{"formula": "tetragonal Er1 O4 P1", "sg": "I4_1/amd", "xc": "r2SCAN0", "remark": "4f levels left out", "theoretical smallest direct band-gap energy Eg,dir [eV]": 9.45}
{"formula": "CsHoZnTe3", "sg": "Cmcm", "xc": "revTPSS", "remark": "4f levels left out", "theoretical smallest direct band-gap energy Eg,dir [eV]": 1.41, "measured": "band gap = 2.12 eV (orthorhombic, approximate)"}
{"formula": "orthorhombic perovskite TmFeO3", "xc": "B3LYP", "remark": "4f levels left out", "theoretical smallest direct band-gap energy Eg,dir [eV]": 3.55}
{"formula": "ZnS2", "sg": "Pa-3", "case": "on the r2SCAN structure", "xc": "r2SCANh", "theoretical smallest direct band-gap energy Eg,dir [eV]": 2.70}
{"formula": "monoclinic Cs1 Sb1 Se2", "sg": "P2_1/c", "xc": "rVV10", "theoretical smallest direct band-gap energy Eg,dir [eV]": 1.26}
{"formula": "AlAs (aluminum arsenide)", "case": "geometry optimized with r2SCAN", "xc": "G₀W₀@r2SCAN, plus r2SCAN's shift by spin-orbit coupling", "theoretical smallest direct band-gap energy Eg,dir [eV]": 3.10, "measured": "smallest direct gap = 3.03 eV (zincblende, 300 K, excitonic gap, high impurity content, photoluminescence)"}
{"formula": "monoclinic B1 Li1 O3 Sr1", "sg": "P2_1/c", "case": "geometry optimized with r2SCAN", "xc": "QSGW with the vertex", "theoretical smallest direct band-gap energy Eg,dir [eV]": 9.18}
{"formula": "vacancy-ordered double perovskite Rb2SnBr6", "sg": "Fm-3m", "case": "on the r2SCAN+rVV10 structure", "xc": "r2SCANh", "theoretical smallest direct band-gap energy Eg,dir [eV]": 2.21}
{"formula": "Cs5P5Se12", "sg": "P-4", "xc": "hybrid DFT (HSE06)", "theoretical smallest direct band-gap energy Eg,dir [eV]": 2.57, "measured": "optical gap = 2.17 eV (approximate, absorption edge)"}
{"formula": "orthorhombic Cl1 O1 V1", "sg": "Pmmn", "case": "r2SCAN+U+rVV10 relaxed structure", "xc": "mBJ", "theoretical smallest direct band-gap energy Eg,dir [eV]": 2.86, "measured": "band gap = 2.0 eV (bulk)"}
{"formula": "orthorhombic Ga1 S9 Sb1 Tb4", "sg": "Aea2", "case": "geometry optimized with r2SCAN", "xc": "TASK", "remark": "4f levels left out", "theoretical smallest direct band-gap energy Eg,dir [eV]": 3.29, "measured": "band gap = 2.44 eV (orthorhombic)"}
{"formula": "monoclinic I6 Pb5 S2", "sg": "C2/m", "xc": "r2SCAN0", "theoretical smallest direct band-gap energy Eg,dir [eV]": 3.39, "measured": "optical gap = 2.0 eV (approximate value, reflection spectra)"}
{"formula": "orthorhombic ZnSb", "sg": "Pbca", "xc": "HSE06+D3", "theoretical smallest direct band-gap energy Eg,dir [eV]": 1.14}
{"formula": "monoclinic C1 O3 Rb2", "sg": "P2_1/c", "xc": "r2SCAN0", "theoretical smallest direct band-gap energy Eg,dir [eV]": 6.35}
{"formula": "α-P4S3", "sg": "Pnma", "xc": "r2SCAN0", "theoretical smallest direct band-gap energy Eg,dir [eV]": 4.52}
{"formula": "monoclinic P2 S6 Zn2", "sg": "C2/m", "case": "structure relaxed with r2SCAN+rVV10", "xc": "r2SCAN0", "theoretical smallest direct band-gap energy Eg,dir [eV]": 4.52}
{"formula": "Ta3N5", "sg": "Cmcm", "xc": "PBE0", "theoretical smallest direct band-gap energy Eg,dir [eV]": 3.16}
{"formula": "orthorhombic CdSb (cadmium antimonide)", "sg": "Pbca", "case": "structure relaxed with r2SCAN+rVV10", "xc": "LC-ωPBE", "theoretical smallest direct band-gap energy Eg,dir [eV]": 4.70}
{"formula": "rutile MgF2", "case": "geometry optimized with r2SCAN", "xc": "DD-r2SCANH", "theoretical smallest direct band-gap energy Eg,dir [eV]": 13.74, "measured": "band gap = 12.0 eV"}
{"formula": "tetragonal Ga4 Ge1 Pb4 S12", "sg": "P-42_1c", "case": "geometry optimized with r2SCAN", "xc": "B3LYP", "theoretical smallest direct band-gap energy Eg,dir [eV]": 3.64, "measured": "band gap = 2.35 eV (tetragonal, approximate)"}
{"formula": "orthorhombic TlPbI3 (thallium lead iodide)", "sg": "Cmcm", "xc": "B3LYP", "theoretical smallest direct band-gap energy Eg,dir [eV]": 3.35, "measured": "band gap = 2.3 eV"}
{"formula": "zircon-type YAsO4", "case": "geometry optimized with r2SCAN", "xc": "B3LYP", "theoretical smallest direct band-gap energy Eg,dir [eV]": 6.36}
{"formula": "columbite-type NiNb2O6", "xc": "r2SCAN+D4", "theoretical smallest direct band-gap energy Eg,dir [eV]": 2.46, "measured": "band gap = 2.2 eV (columbite-type orthorhombic)"}
{"formula": "tetragonal PbTiO3", "sg": "P4mm", "case": "on the r2SCAN structure", "xc": "r2SCAN0", "theoretical smallest direct band-gap energy Eg,dir [eV]": 5.01}
{"formula": "vacancy-ordered double perovskite Rb2TeBr6", "sg": "Fm-3m", "case": "structure relaxed with r2SCAN+rVV10", "xc": "DD-r2SCANH with spin-orbit coupling", "theoretical smallest direct band-gap energy Eg,dir [eV]": 3.40}
{"formula": "tetragonal Cu1 La1 O1 Se1", "sg": "P4/nmm", "xc": "PBE+D3", "theoretical smallest direct band-gap energy Eg,dir [eV]": 1.49, "measured": "band gap = 2.82 eV (tetragonal, direct)"}
{"formula": "trigonal Mn2ZnAs2 (manganese zinc arsenide)", "sg": "P-3m1", "xc": "PBE0", "theoretical smallest direct band-gap energy Eg,dir [eV]": 1.99}
{"formula": "α-FeP4", "sg": "P21/c", "case": "on the r2SCAN structure", "xc": "LC-ωPBE", "theoretical smallest direct band-gap energy Eg,dir [eV]": 6.73, "measured": "band gap = 0.32 eV (monoclinic, 300 K, thermal gap, twice the resistivity activation energy, resistivity vs temperature)"}
{"formula": "orthorhombic TbFeO3 (terbium iron oxide)", "sg": "Pnma", "xc": "RPBE", "remark": "4f levels left out", "theoretical smallest direct band-gap energy Eg,dir [eV]": 0.76}
{"formula": "hexagonal TbInO3 (terbium indium oxide)", "sg": "P6_3cm", "case": "geometry optimized with r2SCAN", "xc": "HISS", "remark": "4f levels left out", "theoretical smallest direct band-gap energy Eg,dir [eV]": 4.60}
{"formula": "akimotoite (MgSiO3)", "sg": "R-3", "xc": "r2SCANh", "theoretical smallest direct band-gap energy Eg,dir [eV]": 8.27, "measured": "MgSiO3 (enstatite, Pbca): band gap = 8.8 eV (300 K, normal-incidence specular reflectance)"}
{"formula": "scheelite-type BaWO4", "case": "geometry optimized with r2SCAN", "xc": "G₀W₀@r2SCAN", "theoretical smallest direct band-gap energy Eg,dir [eV]": 7.42}